First-principles data

Crystal & Symmetry & System & Functional & Remark & Net p spin on the atom (in its PAW sphere) [electrons] \\
\hline
monoclinic HfO$_2$ & - & lutetium-sulfur pair (Lu$_{\mathrm{Hf}}$–S$_{\mathrm{O}}$), charge 0, spin 1/2, on the O site with 3 Hf at a mean 2.08 Å, about C1 symmetry, nucleus: O with 3 Hf at 2.12 to 2.24 Å and 1 Lu at 2.29 Å, 2.89 Å from the atom with the most spin & hybrid DFT (HSE06) & this charge is never the stable one & 0.031 \\
ZrHfO$_4$ & Pc & gallium-vacancy pair (Ga$_{\mathrm{Hf}}$–V$_{\mathrm{O}}$), polar orthorhombic phase, Hf and Zr in alternate (001) planes, charge 0, spin 1/2, on the O site with 2 Hf and 1 Zr at a mean 2.11 Å, about C1 symmetry, nucleus: O with 1 Ga at 2.06 Å, 2 Zr at 2.14 to 2.28 Å and 1 Hf at 2.21 Å, 2.06 Å from the atom with the most spin & hybrid DFT (HSE06) & this charge is never the stable one & 0.030 \\